Relaxed structures from a DFT study of these cases:
- an O vacancy with added 2 H near the interface of Al2O3 on Ge(001)
- an O vacancy near the interface of Al2O3 on Ge(001)

They can include metastable forms and reference structures, such as a clean host or a free molecule. Learned potentials proposed many of the starting structures, and made any amorphous part.

A periodic cell (Al52Ge96H6O89, charge +2), relaxed in r2SCAN:
243
Lattice="11.3521 0 0 0 11.3521 0 0.9681 0.4424 29.8057" pbc="T T T"
O 8.52 8.73 0.073
Ge 5.01 10.567 0.408
Ge 2.051 1.948 0.5
Ge 4.394 4.221 0.473
Ge 7.47 1.408 0.691
Ge 10.57 4.867 0.721
Ge 1.056 6.524 0.812
Ge 7.448 7.433 0.833
Ge 9.873 9.698 0.875
Ge 3.337 0.307 1.879
Ge 5.962 2.921 1.909
Ge 0.271 3.014 1.893
Ge 3.062 5.722 1.946
Ge 5.808 8.788 1.965
Ge 8.829 5.838 2.099
Ge 0.221 8.452 2.073
Ge 8.752 0.042 2.187
Ge 1.729 10.106 3.208
Ge 4.443 7.241 3.321
Ge 10.259 1.537 3.375
Ge 1.734 4.286 3.443
Ge 7.315 4.396 3.366
Ge 4.612 1.588 3.488
Ge 7.308 9.986 3.532
Ge 10.162 7.216 3.618
Ge 3.052 8.664 4.748
Ge 0.329 0.112 4.765
Ge 8.772 2.953 4.77
Ge 5.9 5.836 4.773
Ge 5.952 0.116 4.894
Ge 3.13 2.93 4.889
Ge 0.288 5.724 4.853
Ge 8.738 8.631 4.961
Ge 10.188 4.336 6.235
Ge 1.665 7.22 6.225
Ge 4.483 10.037 6.219
Ge 1.704 1.494 6.258
Ge 7.38 1.548 6.265
Ge 4.52 4.411 6.252
Ge 7.31 7.188 6.287
Ge 10.209 10.085 6.252
Ge 0.249 2.914 7.638
Ge 8.764 5.756 7.64
Ge 8.784 0.131 7.692
Ge 5.933 2.968 7.661
Ge 3.086 5.815 7.665
Ge 5.888 8.635 7.655
Ge 11.59 8.617 7.656
Ge 3.105 11.434 7.666
Ge 4.511 1.516 9.088
Ge 10.199 1.545 9.097
Ge 1.668 4.335 9.063
Ge 7.357 4.376 9.071
Ge 4.492 7.239 9.083
Ge 10.164 7.17 9.082
Ge 1.667 10.036 9.05
Ge 7.302 10.052 9.09
Ge 5.926 5.808 10.443
Ge 3.067 2.903 10.512
Ge 8.76 2.961 10.481
Ge 11.595 5.725 10.497
Ge 3.058 8.644 10.482
Ge 8.708 8.589 10.473
Ge 11.641 11.471 10.457
Ge 5.911 11.485 10.565
Ge 4.535 4.372 11.822
Ge 10.179 10.048 11.77
Ge 7.372 1.596 11.948
Ge 1.678 7.181 11.863
Ge 7.282 7.185 11.942
Ge 1.643 1.474 11.995
Ge 10.175 4.298 11.957
Ge 4.396 10.07 11.96
Ge 3.097 5.72 13.229
Ge 11.53 8.601 13.162
Ge 8.867 11.47 13.229
Ge 5.909 3.042 13.335
Ge 8.724 5.716 13.323
Ge 5.805 8.629 13.317
Ge 11.558 2.841 13.442
Ge 3.024 11.464 13.524
Ge 7.242 10.222 14.499
Ge 10.124 7.252 14.616
Ge 1.761 4.269 14.678
Ge 4.466 1.702 14.807
Ge 4.458 7.107 14.761
Ge 1.408 9.877 14.811
Ge 7.443 4.311 14.903
Ge 10.158 1.34 14.983
Ge 11.674 5.844 15.818
Ge 8.57 8.744 15.839
Ge 6.387 0.677 15.874
Ge 6.361 6.206 16.094
Ge 2.702 8.245 16.064
Ge 8.274 2.316 16.19
Ge 3.601 3.563 16.205
Ge 11.067 10.776 16.498
O 7.333 7.7 16.69
O 1.397 7.029 16.842
H 10.937 5.166 16.991
H 2.202 1.506 17.218
O 9.4 9.738 17.199
H 6.093 11.364 17.199
O 3.478 9.116 17.345
O 2.403 2.417 17.456
O 6.115 3.201 17.634
O 6.12 6.077 17.904
O 8.711 2.337 18.002
O 11.834 10.841 18.066
O 6.232 9.527 18.496
Al 5.68 4.54 18.631
Al 1.104 6.694 18.611
Al 6.659 7.733 18.607
H 5.074 1.198 18.748
Al 4.474 9.162 18.714
Al 1.673 3.246 18.818
O 1.898 5.062 18.771
Al 7.086 2.43 18.913
Al 8.878 9.534 18.977
O 11.318 3.139 19.089
O 5.905 1.089 19.216
O 10.821 6.212 19.346
O 8.304 7.855 19.271
O 1.54 8.216 19.293
Al 0.662 9.706 19.437
Al 9.816 2.225 19.613
O 5.014 7.731 19.591
O 4.477 4.728 19.836
O 10.377 9.137 19.821
O 4.3 10.467 19.873
O 7.984 10.667 19.946
O 6.818 3.943 19.963
Al 6.176 10.814 19.966
Al 11.061 4.626 20.196
O 8.09 1.851 20.276
O 2.543 3.042 20.316
Al 2.816 4.924 20.38
Al 9.898 7.458 20.358
O 10.273 0.756 20.608
O 9.651 3.772 20.747
O 1.42 10.731 20.735
O 1.078 4.991 21.245
O 3.037 6.53 21.161
Al 3.136 10.533 21.184
Al 5.66 4.438 21.292
Al 4.564 7.533 21.323
Al 8.447 0.34 21.401
Al 8.203 3.16 21.531
Al 11.624 0.458 21.688
O 5.69 6.159 21.69
O 8.804 6.964 21.75
O 11.196 7.36 21.752
O 6.347 11.403 21.772
O 3.516 0.701 22.047
Al 2.747 2.401 21.973
Al 1.445 6.608 21.96
O 6.319 8.515 22.049
O 3.558 9.013 22.026
O 4.548 3.333 22.116
Al 7.117 6.966 22.302
O 0.992 1.907 22.352
O 7.186 4.24 22.441
O 8.623 1.734 22.557
O 8.538 10.342 22.693
Al 5.058 0.618 22.958
Al 10.026 7.083 23.078
Al 6.827 9.821 23.129
O 11.304 10.888 23.17
O 2.594 3.243 23.582
O 1.754 6.661 23.617
Al 3.91 9.109 23.789
O 5.197 10.404 23.788
Al 4.318 3.449 23.898
O 7.48 6.447 23.955
Al 9.798 10.254 24.015
Al 0.894 2.683 24.111
Al 7.127 4.599 24.198
O 10.391 5.764 24.224
O 10.003 8.445 24.177
O 4.927 1.805 24.265
Al 8.844 1.854 24.271
O 4.506 7.61 24.332
O 10.291 2.879 24.417
O 7.391 2.791 24.646
O 5.315 4.8 24.555
O 2.628 10.03 24.643
Al 1.074 10.914 24.593
Al 12.133 5.91 24.747
O 7.164 9.099 24.84
O 9.038 11.593 24.989
O 1.319 1.228 25.093
O 0.844 4.228 25.213
Al 9.952 4.38 25.418
Al 7.677 7.457 25.403
Al 4.896 6.372 25.451
O 11.214 10.06 25.578
O 8.174 4.735 25.741
Al 5.208 1.447 26.037
Al 10.732 8.25 25.961
O 12.022 6.974 26.149
O 6.608 11.716 26.176
Al 6.459 9.962 26.294
O 3.742 0.58 26.441
Al 7.315 3.251 26.41
O 9.074 7.63 26.434
Al 3.264 10.147 26.388
O 6.349 6.885 26.467
O 2.769 3.103 26.654
O 3.761 5.887 26.711
Al 8.412 11.683 26.75
Al 2.153 1.44 26.815
O 5.643 2.972 26.809
O 4.9 9.585 26.926
O 8.502 2.142 26.995
Al 0.918 3.828 26.996
O 2.775 8.497 26.96
O 10.454 4.031 27.075
O 1.711 10.953 27.231
Al 2.142 6.83 27.282
O 7.95 9.952 27.329
O 11.956 2.161 27.535
Al 11.282 10.569 27.456
Al 3.478 4.349 27.615
O 10.006 11.74 27.576
O 10.74 8.903 27.669
Al 10.155 2.263 27.81
O 1.785 5.086 27.881
Al 9.008 8.658 27.981
Al 6.403 6.808 28.281
Al 3.876 8.589 28.45
O 6.225 5.163 28.848
O 2.646 1.34 28.949
O 8.004 7.439 28.9
H 5.55 10.525 28.856
O 2.534 7.33 28.979
Al 2.144 11.023 29.009
O 5.252 7.772 29.066
H 10.95 5.055 29.152
O 11.779 10.794 29.318
O 3.954 3.759 29.36
O 9.639 2.579 29.479
O 3.315 9.91 29.457
O 7.316 0.737 29.655

A periodic cell (Al52Ge96H6O89, charge +1, net moment 1 μB), relaxed in r2SCAN:
243
Lattice="11.3521 0 0 0 11.3521 0 0.9681 0.4424 29.8057" pbc="T T T"
O 8.52 8.731 0.07
Ge 5.03 10.556 0.424
Ge 2.057 1.948 0.503
Ge 4.399 4.218 0.47
Ge 7.478 1.404 0.692
Ge 10.589 4.86 0.733
Ge 1.069 6.522 0.813
Ge 7.459 7.428 0.838
Ge 9.875 9.695 0.877
Ge 3.353 0.303 1.875
Ge 5.975 2.919 1.905
Ge 0.295 3.012 1.908
Ge 3.08 5.723 1.944
Ge 5.834 8.785 1.983
Ge 8.848 5.835 2.101
Ge 0.239 8.454 2.066
Ge 8.769 0.044 2.19
Ge 1.758 10.098 3.206
Ge 4.469 7.231 3.327
Ge 10.289 1.528 3.378
Ge 1.765 4.283 3.449
Ge 7.341 4.386 3.362
Ge 4.637 1.578 3.486
Ge 7.34 9.98 3.542
Ge 10.191 7.212 3.618
Ge 0.367 0.105 4.763
Ge 8.806 2.947 4.769
Ge 5.935 5.827 4.771
Ge 3.084 8.658 4.751
Ge 5.984 0.112 4.897
Ge 3.166 2.925 4.89
Ge 0.321 5.722 4.857
Ge 8.775 8.625 4.968
Ge 10.227 4.326 6.236
Ge 1.705 7.214 6.229
Ge 4.523 10.027 6.223
Ge 10.26 10.078 6.246
Ge 1.745 1.486 6.259
Ge 7.425 1.538 6.264
Ge 4.564 4.399 6.25
Ge 7.349 7.172 6.286
Ge 0.298 2.909 7.641
Ge 8.807 5.744 7.643
Ge 8.846 0.126 7.684
Ge 5.983 2.96 7.66
Ge 3.135 5.804 7.66
Ge 0.281 8.611 7.658
Ge 5.935 8.623 7.654
Ge 3.151 11.43 7.67
Ge 4.572 1.507 9.085
Ge 10.26 1.535 9.103
Ge 1.724 4.329 9.063
Ge 7.412 4.355 9.08
Ge 4.545 7.217 9.081
Ge 10.212 7.159 9.077
Ge 1.717 10.026 9.052
Ge 7.379 10.034 9.066
Ge 5.983 5.79 10.45
Ge 3.129 2.899 10.51
Ge 8.823 2.944 10.494
Ge 11.65 5.725 10.491
Ge 3.112 8.627 10.47
Ge 8.767 8.573 10.475
Ge 0.348 11.459 10.471
Ge 6.007 11.47 10.525
Ge 4.601 4.351 11.84
Ge 10.233 10.031 11.778
Ge 7.448 1.554 11.949
Ge 1.72 7.181 11.865
Ge 4.506 10.05 11.883
Ge 1.725 1.474 11.995
Ge 10.246 4.304 11.956
Ge 7.343 7.166 11.95
Ge 3.158 5.731 13.22
Ge 11.594 8.61 13.188
Ge 5.995 2.993 13.331
Ge 8.793 5.718 13.346
Ge 5.873 8.629 13.305
Ge 8.912 11.419 13.258
Ge 11.59 2.812 13.437
Ge 3.181 11.43 13.434
Ge 1.804 4.29 14.648
Ge 7.271 10.194 14.55
Ge 10.171 7.282 14.655
Ge 1.624 9.914 14.692
Ge 4.705 1.522 14.794
Ge 4.515 7.097 14.757
Ge 7.55 4.201 14.885
Ge 10.29 1.262 14.953
Ge 11.71 5.836 15.81
Ge 8.574 8.707 15.926
Ge 6.373 6.05 16.015
Ge 8.343 2.147 16.138
Ge 3.542 3.26 16.091
Ge 2.727 8.234 16.058
Ge 6.423 0.486 16.198
Ge 0.595 11.345 16.365
H 1.644 1.085 16.563
O 7.418 7.445 16.655
O 1.408 7.04 16.835
H 11.003 5.133 16.988
H 6.325 9.923 17.328
O 3.287 9.115 17.449
O 8.929 9.665 17.351
O 2.774 2.596 17.548
O 6.043 3.223 17.61
O 5.952 6.013 17.828
O 8.723 2.368 17.976
O 6.078 9.298 18.05
O 11.67 10.684 17.972
Al 6.641 7.571 18.475
Al 1.041 6.704 18.595
H 4.96 1.327 18.724
Al 1.76 3.253 18.748
Al 5.624 4.512 18.654
Al 4.411 9.132 18.705
Al 7.068 2.429 18.829
O 1.858 5.107 18.8
O 11.379 3.089 19.049
Al 8.697 9.481 19.053
O 5.75 1.23 19.27
O 10.756 6.193 19.331
O 8.154 7.785 19.353
O 1.413 8.19 19.369
Al 11.877 9.688 19.379
Al 9.819 2.206 19.525
O 5.082 7.793 19.608
O 4.452 4.738 19.877
O 10.234 9.14 19.868
O 4.341 10.443 19.896
O 6.805 3.925 19.96
O 7.705 10.604 20.001
Al 11.082 4.591 20.133
O 8.044 1.801 20.214
Al 6.009 11.111 20.22
O 2.51 3.084 20.339
Al 2.772 4.95 20.392
Al 9.838 7.429 20.36
O 10.217 0.708 20.569
O 9.642 3.731 20.651
O 1.366 10.723 20.686
O 1.037 5.025 21.249
O 3.028 6.558 21.166
Al 3.07 10.522 21.164
Al 5.639 4.433 21.308
Al 4.567 7.548 21.329
Al 8.467 0.346 21.367
Al 8.163 3.167 21.433
Al 11.588 0.446 21.653
O 5.675 6.162 21.698
O 11.15 7.381 21.744
O 8.77 6.956 21.778
Al 1.408 6.656 21.925
O 6.245 11.537 21.923
Al 2.696 2.412 21.958
O 3.521 9.027 22.023
O 3.446 0.688 22.053
O 4.544 3.313 22.145
O 6.257 8.532 22.113
O 0.94 1.901 22.332
Al 7.087 6.99 22.309
O 7.187 4.236 22.421
O 8.62 1.76 22.501
O 8.48 10.366 22.681
Al 4.93 0.634 23.069
Al 10.006 7.095 23.075
Al 6.772 9.846 23.177
O 11.26 10.892 23.151
O 2.539 3.262 23.556
O 1.7 6.711 23.593
Al 3.852 9.096 23.793
O 5.128 10.401 23.846
Al 4.26 3.468 23.909
O 7.426 6.456 23.965
Al 9.754 10.266 24.002
Al 0.846 2.69 24.088
Al 8.804 1.87 24.22
Al 7.098 4.597 24.174
O 10.36 5.779 24.227
O 9.955 8.459 24.173
O 4.826 1.831 24.341
O 4.455 7.606 24.344
O 10.257 2.888 24.401
O 7.344 2.782 24.631
O 5.286 4.802 24.554
O 2.579 10.035 24.644
Al 1.03 10.923 24.578
Al 12.108 5.926 24.728
O 7.135 9.12 24.86
O 8.992 11.614 24.966
O 1.291 1.238 25.073
O 12.168 4.241 25.196
Al 9.926 4.39 25.403
Al 7.65 7.467 25.404
Al 4.881 6.375 25.455
O 11.171 10.073 25.564
O 8.147 4.729 25.716
Al 10.702 8.258 25.953
Al 5.166 1.468 26.091
O 11.998 6.981 26.14
O 6.569 11.731 26.195
Al 6.426 9.976 26.318
Al 7.289 3.255 26.396
O 9.047 7.638 26.434
Al 3.227 10.15 26.39
O 3.71 0.577 26.47
O 6.328 6.893 26.472
O 2.756 3.107 26.633
O 3.744 5.888 26.71
Al 8.385 11.702 26.738
Al 2.12 1.449 26.8
O 5.624 2.993 26.838
O 4.866 9.586 26.935
O 8.473 2.156 26.997
Al 0.892 3.842 26.977
O 2.744 8.5 26.952
O 10.429 4.041 27.06
O 1.674 10.964 27.219
Al 2.122 6.831 27.277
O 7.931 9.968 27.331
O 11.933 2.175 27.513
Al 11.253 10.577 27.45
Al 3.461 4.348 27.611
O 9.985 11.755 27.552
O 10.719 8.911 27.657
Al 10.131 2.275 27.797
O 1.766 5.087 27.866
Al 8.989 8.669 27.983
Al 6.392 6.815 28.287
Al 3.86 8.594 28.439
O 6.231 5.17 28.849
O 2.613 1.355 28.95
O 7.992 7.449 28.902
H 5.557 10.501 28.88
O 2.529 7.325 28.971
Al 2.119 11.037 28.999
O 5.235 7.779 29.061
H 10.971 5.043 29.166
O 11.755 10.802 29.306
O 3.949 3.764 29.351
O 3.29 9.92 29.433
O 9.639 2.578 29.471
O 7.33 0.725 29.653

A periodic cell (Al52Ge96H6O89, charge +1, net moment 1 μB), relaxed in r2SCAN:
243
Lattice="11.3521 0 0 0 11.3521 0 0.9681 0.4424 29.8057" pbc="T T T"
O 8.516 8.739 0.074
Ge 5.022 10.566 0.416
Ge 2.057 1.945 0.501
Ge 4.398 4.219 0.468
Ge 7.477 1.409 0.696
Ge 10.584 4.871 0.725
Ge 1.066 6.529 0.812
Ge 7.455 7.436 0.836
Ge 9.874 9.7 0.876
Ge 3.35 0.311 1.878
Ge 5.973 2.928 1.908
Ge 0.288 3.02 1.896
Ge 3.077 5.73 1.94
Ge 5.825 8.794 1.974
Ge 8.845 5.846 2.1
Ge 0.234 8.461 2.069
Ge 8.767 0.05 2.191
Ge 1.751 10.112 3.205
Ge 4.461 7.244 3.321
Ge 10.281 1.543 3.374
Ge 1.756 4.293 3.442
Ge 7.335 4.401 3.363
Ge 4.631 1.591 3.487
Ge 7.329 9.991 3.537
Ge 10.183 7.224 3.618
Ge 3.077 8.672 4.747
Ge 0.359 0.124 4.76
Ge 8.799 2.963 4.767
Ge 5.927 5.845 4.769
Ge 5.978 0.126 4.895
Ge 3.157 2.942 4.887
Ge 0.315 5.735 4.852
Ge 8.765 8.642 4.965
Ge 10.219 4.346 6.233
Ge 4.551 4.421 6.246
Ge 1.695 7.232 6.224
Ge 4.514 10.045 6.218
Ge 10.249 10.099 6.241
Ge 1.733 1.508 6.257
Ge 7.414 1.557 6.261
Ge 7.337 7.196 6.286
Ge 0.288 2.935 7.641
Ge 8.799 5.77 7.638
Ge 8.836 0.149 7.681
Ge 5.971 2.983 7.653
Ge 3.126 5.83 7.659
Ge 0.271 8.634 7.651
Ge 5.924 8.649 7.657
Ge 3.141 11.448 7.661
Ge 1.704 10.051 9.044
Ge 4.557 1.53 9.075
Ge 10.241 1.565 9.099
Ge 1.713 4.361 9.063
Ge 7.394 4.387 9.067
Ge 10.202 7.188 9.074
Ge 4.526 7.25 9.086
Ge 7.37 10.064 9.068
Ge 5.973 5.825 10.441
Ge 3.117 2.921 10.499
Ge 8.807 2.988 10.485
Ge 11.64 5.763 10.493
Ge 8.758 8.601 10.475
Ge 3.092 8.662 10.479
Ge 0.339 11.492 10.456
Ge 5.993 11.502 10.525
Ge 4.582 4.388 11.817
Ge 10.231 10.067 11.769
Ge 7.424 1.611 11.944
Ge 10.226 4.342 11.946
Ge 1.696 7.225 11.886
Ge 7.332 7.194 11.947
Ge 4.494 10.088 11.89
Ge 1.704 1.502 11.981
Ge 3.125 5.737 13.207
Ge 11.565 8.662 13.222
Ge 8.914 11.474 13.225
Ge 5.972 3.063 13.332
Ge 8.798 5.765 13.346
Ge 5.841 8.636 13.302
Ge 11.586 2.868 13.414
Ge 3.177 11.489 13.431
Ge 7.293 10.203 14.481
Ge 1.788 4.292 14.653
Ge 4.497 7.086 14.746
Ge 10.126 7.336 14.691
Ge 1.645 9.964 14.714
Ge 4.533 1.728 14.803
Ge 10.285 1.333 14.943
Ge 7.522 4.304 14.9
Ge 6.451 0.667 15.846
Ge 11.702 5.873 15.79
Ge 2.749 8.243 16.041
Ge 8.529 8.788 15.962
Ge 6.365 6.156 16.093
Ge 8.372 2.271 16.159
Ge 3.646 3.61 16.181
Ge 0.608 11.396 16.404
O 7.252 7.67 16.694
O 1.432 7.043 16.826
H 2.036 1.748 16.965
H 10.997 5.169 16.972
H 6.189 11.382 17.194
O 9.057 9.716 17.335
O 2.492 2.484 17.44
O 3.46 9.117 17.354
O 6.081 3.151 17.641
O 6.09 6.019 17.904
O 8.713 2.327 17.989
O 11.775 10.708 18
O 6.191 9.492 18.541
Al 5.658 4.49 18.635
Al 1.08 6.686 18.59
Al 6.615 7.686 18.601
H 5.05 1.147 18.742
Al 4.441 9.137 18.732
Al 1.681 3.248 18.795
O 1.885 5.064 18.776
Al 7.068 2.367 18.883
Al 8.769 9.473 19.026
O 11.324 3.104 19.07
O 5.874 1.044 19.225
O 10.795 6.184 19.334
O 8.222 7.771 19.348
O 1.503 8.182 19.323
Al 11.943 9.661 19.405
Al 9.805 2.193 19.583
O 4.955 7.685 19.587
O 4.462 4.701 19.846
O 10.312 9.093 19.833
O 4.256 10.438 19.894
O 6.8 3.88 19.982
O 7.921 10.611 20.032
Al 6.13 10.777 19.999
O 8.078 1.803 20.243
Al 11.046 4.598 20.172
O 2.524 3.029 20.309
Al 2.796 4.909 20.381
Al 9.849 7.415 20.356
O 10.25 0.732 20.606
O 9.625 3.743 20.705
O 1.368 10.694 20.721
O 1.049 4.965 21.242
O 3.017 6.497 21.185
Al 3.078 10.5 21.183
Al 5.634 4.417 21.298
Al 4.533 7.509 21.323
Al 8.447 0.327 21.396
Al 8.147 3.154 21.465
Al 11.6 0.43 21.677
O 5.666 6.14 21.696
O 11.165 7.329 21.749
O 8.779 6.934 21.782
O 6.276 11.373 21.813
Al 2.712 2.383 21.963
Al 1.412 6.586 21.951
O 3.516 8.987 22.036
O 3.454 0.671 22.06
O 4.523 3.307 22.12
O 6.277 8.501 22.062
O 0.957 1.889 22.345
Al 7.088 6.957 22.305
O 7.167 4.224 22.439
O 8.579 1.741 22.531
O 8.506 10.346 22.711
Al 4.992 0.589 22.978
Al 10.011 7.072 23.082
Al 6.783 9.831 23.118
O 11.273 10.877 23.172
O 2.559 3.231 23.571
O 1.714 6.656 23.612
Al 3.872 9.083 23.792
O 5.149 10.382 23.824
Al 4.283 3.434 23.894
O 7.431 6.436 23.966
Al 9.766 10.248 24.019
Al 0.862 2.671 24.097
Al 8.811 1.85 24.241
Al 7.101 4.583 24.192
O 10.363 5.758 24.241
O 9.984 8.437 24.181
O 4.885 1.792 24.274
O 4.47 7.591 24.346
O 10.263 2.871 24.409
O 5.287 4.779 24.556
O 2.593 10.014 24.647
Al 1.045 10.903 24.588
O 7.36 2.774 24.654
Al 12.107 5.9 24.75
O 7.14 9.099 24.839
O 9.016 11.602 24.989
O 1.294 1.219 25.086
O 0.823 4.215 25.208
Al 9.926 4.368 25.415
Al 7.653 7.457 25.399
Al 4.885 6.354 25.452
O 11.187 10.055 25.581
O 8.15 4.72 25.738
Al 5.183 1.444 26.04
Al 10.712 8.242 25.961
O 12.005 6.965 26.154
O 6.584 11.715 26.181
Al 6.436 9.961 26.288
O 3.721 0.57 26.442
Al 7.291 3.241 26.414
O 9.05 7.628 26.433
Al 3.243 10.138 26.383
O 6.333 6.88 26.471
O 2.754 3.091 26.643
O 3.753 5.874 26.715
Al 8.391 11.687 26.748
Al 2.131 1.431 26.799
O 5.615 2.969 26.817
O 4.882 9.581 26.935
O 8.472 2.14 27.022
Al 0.902 3.82 26.989
O 2.761 8.486 26.954
O 10.437 4.021 27.071
O 1.692 10.948 27.227
Al 2.134 6.818 27.28
O 7.93 9.953 27.326
O 11.942 2.153 27.529
Al 11.264 10.564 27.455
Al 3.471 4.331 27.607
O 9.989 11.737 27.571
O 10.723 8.896 27.669
Al 10.139 2.258 27.809
O 1.775 5.072 27.875
Al 8.99 8.661 27.977
Al 6.398 6.806 28.282
Al 3.873 8.587 28.439
O 6.236 5.16 28.847
O 7.997 7.443 28.905
H 5.553 10.517 28.868
O 2.634 1.339 28.954
O 2.534 7.321 28.973
Al 2.134 11.023 29.003
O 5.243 7.767 29.066
H 10.962 5.059 29.158
O 11.768 10.793 29.311
O 3.956 3.756 29.354
O 3.303 9.906 29.445
O 9.649 2.575 29.484
O 7.325 0.735 29.658
